PBEsol run on hexagonal YPt2Ge [P63/mmc, hexagonal], Ni atom occupying a Pt lattice site (Ni_Pt), 1 in 16 finished: density of states N(E) averaged over approximately EF ± 0.4 eV = 0.410 states/eV per atom
optB88-vdW run on Zr2AuAg [I4/mmm] finished: density of states N(E) averaged over approximately EF ± 0.2 eV = 1.049 states/eV per atom, average band velocity magnitude at EF = 4.973 10⁵ m/s
SevenNet-l3i5 (machine-learned potential) run on MgSnPb3Se5 [Cm] finished: E_form = -0.7 eV atom⁻¹
HSE06 run on rhombohedral MgCo4Ga3 [R-3m, rhombohedral], (11-20) facet, 4.0 Å film finished: calculated band-gap energy = 0.0 eV
HISS run on tetragonal MoRh2Al [P4/mmm, tetragonal], neutral O interstitial (O_i), 32-atom cell finished: density of states N(E) averaged over approximately EF ± 0.4 eV = 0.221 states/eV per atom
PBEsol run on tetragonal tantalum dioxide [I41/a, tetragonal] finished: E_form = -2.7 eV atom⁻¹
r²SCAN run on triclinic SiCO4 [P1, triclinic] finished: effective mass of electrons = 0.60 m0
vdW-DF3-opt1 run on monoclinic Ti2Nb4N3 [Cm, monoclinic], W atom occupying a Nb lattice site (W_Nb) (site 3 of 3), 1 in 12 finished: density of states N(E) averaged over approximately EF ± 0.4 eV = 0.414 states/eV per atom
PET-OMat-S (machine-learned potential) run on VGeSb [P4/nmm] finished: lowest zone-center optical phonon frequency (negative if imaginary) = 102.5 1/cm
PET-OMat-S (machine-learned potential) run on monoclinic ZrMnIn3 [P2/m, monoclinic] (remark: not the ground state) finished: transverse elastic wave velocity in the polycrystal = 2.114 km/s, θD^el = 253.3 K
r2SCAN+SOC run on tetragonal ordered W0.5Mo0.5 [P4/nmm, tetragonal], (100) facet, 6.7 Å film finished: vacuum work function = 4.8 eV
LDA run on monoclinic Al4NAs3 [C2, monoclinic] finished: density of states N(E) averaged over approximately EF ± 0.4 eV = 0.149 states/eV per atom
HSE06 run on rhombohedral YScN2 [R-3m, rhombohedral] finished: calculated widest band gap in the vicinity of the Fermi level = 0.955 eV, calculated HOMO-LUMO gap = 0.955 eV
r2SCAN+SOC run on trigonal ordered Ba0.5Ca0.5AgZn [P-3m1, trigonal] finished: density of states N(E) averaged over approximately EF ± 0.2 eV = 0.601 states/eV per atom
r²SCAN run on cubic WCrFeAl [F-43m, cubic], Ge atom occupying an Al lattice site (Ge_Al), 1 in 8 (remark: doubtful: the cells may be in different spin or electronic states, so their differences needn't come from the stated change) finished: density of states N(E) averaged over approximately EF ± 0.4 eV = 0.817 states/eV per atom, spin polarization near the Fermi level = -9.14 %, largest atomic spin magnetic moment = 2.539 μB
PBEsol run on Ta3Nb4Fe [P4/mmm] finished: density of states N(E) averaged over approximately EF ± 0.4 eV = 1.079 states/eV per atom, spin polarization near the Fermi level = 2.93 %, largest atomic spin magnetic moment = 1.050 μB
LDA run on tetragonal CuAgIn12Bi2 [I4/mmm, tetragonal] finished: calculated band-gap energy = 0.0 eV
r2SCAN+SOC run on tetragonal MgIrZn2 [I4/mmm, tetragonal] finished: calculated band-gap energy = 0.0 eV
PBEsol run on tetragonal Hf2NbGe [P4/mmm, tetragonal] finished: θD^el = 272.6 K
HISS run on MnTeMoO6, neutral vacancy on the O sublattice (V_O) (site 3 of 3) in a sheet, 36-atom cell (remark: doubtful) finished: VBM depth below vacuum = 6.9 eV
PBEsol run on orthorhombic Ta5Co [Cmmm, orthorhombic] (remark: without LO-TO splitting) finished: highest phonon wavenumber at q = 0 (without LO–TO splitting) = 195 1/cm
MACE-MPA-0 (machine-learned potential) run on NiRu2Si2 [Pmma] finished: E_form = -0.3 eV atom⁻¹
SG4 run on orthorhombic AgBiSF2 [Cmcm, orthorhombic], (100) facet, 7.6 Å film finished: VBM depth below vacuum = 6.1 eV
r²SCAN run on CaInBr3, (010) film, about 14 Å thick finished: calculated band-gap energy = 3.1 eV